Simulation summary

compound & space group & system & functional & remark & result \\
\hline
Ga2Ge2O7 & C2/c & (001) surface, 13.9 Å film & SCAN & - & IP 7.76 eV \\
zirconium tantalum carbide ZrTa$_{2}$C$_{3}$ & No. 59 & neutral Zr vacancy defect, relative to the pure elements, supercell of 24 atoms & PET-OMat-S (machine-learned potential) & - & ΔE$_{f}$ 5.75 eV \\
tungsten molybdenum tantalum nitride W$_{2}$MoTaN$_{4}$ & No. 156 & - & PBE & - & lattice parameter a 2.879 Å; unit cell dimension c 11.57 Å; crystallographic density D$_{x}$ 14.01 g cm⁻³; average nearest-neighbor distance ⟨d$_{NN}$⟩ 2.177 Å; minimum distance between any two atoms 2.134 Å \\
VCrTe3 & R-3 & - & PET-OMat-S (machine-learned potential) & - & Hill shear modulus 23.30 GPa; modulus of elasticity (Hill average) 60.20 GPa; elastic stiffness constant C$_{11}$ 78.24 GPa; elastic stiffness constant C$_{12}$ 41.75 GPa; elastic stiffness constant C$_{13}$ 29.87 GPa; elastic stiffness constant C$_{33}$ 75.42 GPa \\
Zn2STe & R3m & neutral Zn-on-Te antisite, 28-atom cell, from the pure elements & PBE & - & ΔE$_{f}$ 2.60 eV \\
PtCuAl4 & I422 & (100) surface, 12.3 Å film & SevenNet-0 (machine-learned potential) & - & surface energy γ 1.04 J m-2 \\
Mg2ZnSi2GeP6 & Cm & - & TPSS & doubtful: the average over energy may be far from the value at the Fermi level itself, and can even change the other way & density of states within about 0.4 eV of the Fermi energy 0.196 states/eV per atom \\
HfO2 & - & (100) film, about 12 Å thick, with S for the outermost O & r2SCAN & - & theoretical min. direct gap 1.937 eV \\